| formula | symmetry | case | functional | relative volume change [%] |
|---|---|---|---|---|
| Fe6GaSn | #187 | at 7.5 GPa | DFT-PBE | -4.285 |